DFT results

Calculations on GeTa₂O₆ (space group Cc, No. 9) with hybrid DFT (HSE06) yield a calculated smallest direct band-gap energy Eg,dir of 3.42 eV. Calculations on Ca4AgZn3 (space group Pmm2) with DFT (r2SCAN) yield a bulk elastic modulus of 36 GPa. Calculations on Ca₇ZnMn₈Te₈O₄₈ (space group P312, No. 149) with r2SCAN+U yield a density of 4.87 g/cm3 and a formation energy with respect to competing phases of 6 meV atom⁻¹. With DFT (r2SCAN), we obtain for MgSi₅P₂ (space group P4̄m2, No. 115) a magnetic moment of 0.00 Bohr magnetons per atom.